monoclinic HfO2 (P2_1/c, No. 14), substitutional zirconium impurity at the hafnium site (ZrHf), net magnetization 0 μB (q = 0), 1 μB (q = -1); HISS (remark: this method missed its lab check); acceptor ionization energy (0/-1) 6.31 eV; charge-state transition level (0/-1) under the CBM 0.27 eV
ZnInGaO4 (R3m), interstitial Si; DD-RSH-CAM (remark: a lower state may be missing; the guest may have taken a host atom's site; a less sure level; the host's gap may be too wide; this method missed its lab check); charge-state transition level (+3/+2) referenced to the VBM 4.01 eV; charge-state transition level (+3/+2) under the CBM 0.45 eV
cubic BN (F-43m, No. 216), vacancy–carbon complex (VB–CB), energetically preferred configuration in each charge state; DD-r2SCAN (remark: not checked against measurements); acceptor ionization energy (0/-1) 2.64 eV; pressure coefficient of the energy separation from the VBM up to the (0/-1) level 5 meV/GPa; pressure dependence of the (0/-1) level depth below EC, d(EC − ET)/dP -1 meV/GPa
gallium antimonide (GaSb), sodium in an interstitial position (Na_i); DD-RSH-CAM + a hydrogenic model with r2SCAN's band mass (remark: an unsure finite-size correction; a lower state may be missing; spin-orbit coupling matters here, and is left out; this method missed its lab check); charge-state transition level (+1/0) referenced to the VBM 1.01 eV; donor ionization energy (+1/0) 0.00 eV
tetragonal BaTiO3, substitutional sulfur impurity at the oxygen site (SO), Wyckoff 1b site, 2-fold coordinated by Ti, mean neighbour distance 2.05 Å; G₀W₀@r2SCAN + r2SCAN relaxation energies (remark: the perfect host is probably unstable at 0 K; the host's gap is unsure; not converged with the cell's size; not checked against measurements); charge-state transition level (+3/+2) referenced to the VBM 0.26 eV
B-Nb2O5 (C2/c, No. 15), lithium in an interstitial position (Li_i); DD-RSH-CAM (remark: a lower state may be missing; this method missed its lab check); charge-state transition level (+1/0) referenced to the VBM 4.49 eV; donor ionization energy (+1/0) 0.47 eV
HfZrO4 (Cmmm), interstitial N; G₀W₀@r2SCAN + r2SCAN relaxation energies (remark: a lower state may be missing; the host's gap may be too narrow; not converged with the cell's size; not checked against measurements); charge-state transition level (+3/+2) referenced to the VBM 1.33 eV
Co on S's site in free-standing monolayer 2H-WS2; r2SCAN+rVV10 (remark: such values missed their lab check); charge-state transition level (+1/0) referenced to the VBM 0.42 eV; donor ionization energy (+1/0) 1.55 eV; (+1/0) transition level referenced to vacuum -5.53 eV; acceptor ionization energy (0/-1) 1.88 eV; charge-state transition level (0/-1) under the CBM 0.09 eV; (0/-1) transition level referenced to vacuum -4.07 eV
β-Si3N4, substitutional boron impurity at the silicon site (BSi); DD-RSH-CAM (remark: this method missed its lab check); acceptor ionization energy (0/-1) 1.57 eV; charge-state transition level (0/-1) under the CBM 5.31 eV
La on Mo's site in free-standing monolayer 2H-MoS2; rev-vdW-DF2 (remark: such values missed their lab check); charge-state transition level (+1/0) referenced to the VBM -0.07 eV; donor ionization energy (+1/0) 1.80 eV; (+1/0) transition level referenced to vacuum -6.23 eV; acceptor ionization energy (0/-1) 0.72 eV; charge-state transition level (0/-1) under the CBM 1.01 eV; (0/-1) transition level referenced to vacuum -5.44 eV
corundum (Al2O3), vacancy–carbon complex (VO–CO), energetically preferred configuration in each charge state; r2SCAN (remark: its two charges lie on unlike sites or axes; not checked against measurements); charge-state transition level (+1/0) referenced to the VBM 3.29 eV; pressure coefficient of the energy separation from the VBM up to the (+1/0) level 2 meV/GPa; pressure dependence of the (+1/0) level depth below EC, d(EC − ET)/dP 47 meV/GPa
cubic calcium fluoride (CaF2) (Fm-3m, No. 225), arsenic in an interstitial position (As_i); r2SCAN with HSE06 band edges (remark: a lower state may be missing; a charge may not be stable; the host's gap may be too narrow); charge-state transition level (+1/0) referenced to the VBM 6.02 eV; donor ionization energy (+1/0) 3.42 eV; acceptor ionization energy (0/-1) 6.06 eV; charge-state transition level (0/-1) under the CBM 3.39 eV